{"formula": "scheelite-type AgTcO4", "case": "F on the O site", "xc": "the study of a defect in HSE06 (on r2SCAN's structures)", "HSE06 dopant donor ionization energy EC − ED [eV]": 1.04, "min(ET − EV, EC − ET) for the deepest defect level in HSE06 [eV]": 1.04}